First-principles data

formula; space group; theory; result
C18H12; #14; r2SCAN+rVV10; "C–H nearest-neighbor distance 1.08 Å; shortest C–C distance 1.36 Å"
AgSn2Se4; #227; r2SCAN+rVV10; "plasma energy 3.02 eV; root-mean-square Fermi velocity 4.51 ×10⁵ m/s; ρλ 25.7 ×10⁻¹⁶ Ω m²"
sillenite Bi12ZnO20; -; r2SCAN; total spin magnetic moment with spin-orbit coupling 1.54 μB per formula unit
BaAg; Cmcm; r2SCAN; ΔH_f -0.26 eV atom⁻¹
CsK2TlBr6; R3; r2SCAN+rVV10; "ab-plane hole mass 17 m₀; effective mass of holes in the c direction 13 m₀"
Nb2Ru5Ir; #55; r2SCAN; "plasma energy 6.25 eV; root-mean-square Fermi velocity 4.70 ×10⁵ m/s; ρλ 6.54 ×10⁻¹⁶ Ω m²; plasma frequency along the direction where it is lowest 5.99 eV; largest intraband plasma frequency 6.57 eV; ρλ along the most favorable axis 5.94 ×10⁻¹⁶ Ω m²"
LaMgGe; #62; r2SCAN; "Mg–Ge nearest-neighbor distance 2.77 Å; La–Ge nearest-neighbor distance 3.21 Å"
Rb3Li2AuF9; P-3m1; r2SCAN; "average partial charge on rubidium by Bader partitioning 0.91 e; average partial charge on lithium by Bader partitioning 0.92 e; average partial charge on gold by Bader partitioning 1.84 e; average partial charge on fluorine by Bader partitioning -0.71 e"
BiZnIn2O6; #146; r2SCAN; V/N 12.8 Å^3/atom
Cs2LaUSe4; #10; r2SCAN+rVV10 shifted to the HSE06 gap; "calculated absorption onset relative to the band gap 0.07 eV; optical absorption edge at 10 μm⁻¹ (direct transitions only) 3.66 eV; direct-transition absorption coefficient α(589 nm) 3.4 per μm; theoretical maximum power conversion efficiency of a 0.5 μm thick solar cell from direct absorption 28.1 %"
Au4Ga2Sn; #166; r2SCAN; "spectral extent of optical hyperbolicity 0.00 eV; average imaginary part of the interband relative permittivity (800–2500 nm) 45"
NiPdS2; #115; r2SCAN; "per-atom electron population of the occupied Ni(3d) states 8.7; normalized first moment of the occupied Ni 3d projected density of states about E_F -1.52 eV; per-atom electron population of the occupied Pd(4d) states 8.9; normalized first moment of the occupied Pd 4d projected density of states about E_F -2.88 eV; per-atom electron population of the occupied S(3p) states 4.5; normalized first moment of the occupied S 3p projected density of states about E_F -4.13 eV"
CaGa2I6; #146; r2SCAN+rVV10; V/N 39.7 Å^3/atom
MgZr4; I4/m; r2SCAN; "spectral extent of optical hyperbolicity 0.00 eV; average imaginary part of the interband relative permittivity (800–2500 nm) 53"
Ni8Zn; #139; r2SCAN; "avg. Bader vol. (Ni) 10.8 Å3; avg. Bader vol. (Zn) 10.3 Å3"
BaPd2S4; P21/m; r2SCAN shifted to the HSE06 gap; "calculated absorption onset relative to the band gap 0.28 eV; optical absorption edge at 10 μm⁻¹ (direct transitions only) 2.37 eV; direct-transition absorption coefficient α(589 nm) 1.7 per μm; theoretical maximum power conversion efficiency of a 0.5 μm thick solar cell from direct absorption 18.3 %"